Computed values

The etch step (*O)3GeF + H2O(g) → (*O)2GeF(OH) + *OH (H2O breaking the Ge-O back bond; Ge in place of the reacting Si atom) on (101) surface of α-cristobalite SiO₂ with a single-silanol density of 4.9 nm⁻² (lateral cell size: 1.63 nm²) was studied in HSE06-D3(BJ)//r2SCAN+rVV10 with a ωB97M-V cluster correction (remark: r2SCAN+rVV10 missed its lab check on barriers; a higher saddle may lie on the way), where its energy barrier from the adsorbed reactants to the transition state equals 1.48 eV, its relative TS energy (separated reactants = 0) equals 0.81 eV and its reverse activation barrier equals 0.82 eV.